| compound | symmetry | case | theory | remark | result |
|---|---|---|---|---|---|
| CuAl5(101) surface | P4/mmm | 5.4 Å thick film | vdW-DF3-opt2 | - | average DOS within approximately ±0.2 eV of the Fermi level 0.491 states/eV per atom |
| Sc4ZrN4(100) surface | I4/m | 10.7 Å thick film | HISS | - | average DOS within approximately ±0.2 eV of the Fermi level 0.292 states/eV per atom |
| Pt7Ag4 | C2/m | (001) surface, 20.1 Å film | SG4 | - | average DOS within approximately ±0.2 eV of the Fermi level 0.860 states/eV per atom |
| Sc3Ag2Ga4(001) surface | C2/m | 21.8 Å thick film | HISS | - | average DOS within approximately ±0.2 eV of the Fermi level 0.337 states/eV per atom |
| Sr4Ag | I4/m | - | DFT (PBEsol) | - | average DOS within approximately ±0.2 eV of the Fermi level 1.255 states/eV per atom; elastic tensor component C11 20.61 GPa; elastic tensor component C12 14.98 GPa; elastic tensor component C13 10.07 GPa; elastic tensor component C33 31.57 GPa; elastic tensor component C44 6.48 GPa |
| SrMg2Ag4 | - | (100) film, about 11 Å thick (on the ordered crystal's own axes), with Zn for the outermost Ag | DFT (PBEsol) | - | average DOS within approximately ±0.2 eV of the Fermi level 0.381 states/eV per atom |
| pyrite-type LiO2(001) surface | - | 4.8 Å thick film | r2SCAN+D4 | - | average DOS within approximately ±0.2 eV of the Fermi level 0.869 states/eV per atom |
| W2Mo5(101) surface | I4/mmm | 9.3 Å thick film | HSE06 hybrid DFT | doubtful | average DOS within approximately ±0.2 eV of the Fermi level 0.554 states/eV per atom |
| IrO3(11-20) surface | R-3c | 9.6 Å thick film | HSE06 hybrid DFT | - | average DOS within approximately ±0.2 eV of the Fermi level 0.328 states/eV per atom |
| Mg2Ni3In(10-10) surface | P6_3/mmc | 8.8 Å thick film | HSE12s | - | average DOS within approximately ±0.2 eV of the Fermi level 0.383 states/eV per atom |
| V2Mo5 | C2/m | - | r2SCAN+rVV10+SOC | - | average DOS within approximately ±0.2 eV of the Fermi level 0.523 states/eV per atom |
| HfNiP(11-20) surface | P6_3/mmc | 7.4 Å thick film | DFT (PBEsol) | - | average DOS within approximately ±0.2 eV of the Fermi level 0.658 states/eV per atom |
| Pd3Bi(100) surface | Pmma | 21.1 Å thick film | HSE12 | - | average DOS within approximately ±0.2 eV of the Fermi level 0.318 states/eV per atom |
| Nb2Ru3Al(101) surface | P4/mmm | 11.7 Å thick film | HSE06 hybrid DFT | - | average DOS within approximately ±0.2 eV of the Fermi level 0.306 states/eV per atom |
| Pt4NiCu5(110) surface | C2/m | 10.9 Å thick film | r2SCAN meta-GGA | - | average DOS within approximately ±0.2 eV of the Fermi level 0.613 states/eV per atom; spin polarization near the Fermi level -27.88 %; max. atomic spin moment ms 0.922 μ_B |
| Y2Pt6P(0001) surface | R-3m | 11.3 Å thick film | HISS | - | average DOS within approximately ±0.2 eV of the Fermi level 0.152 states/eV per atom |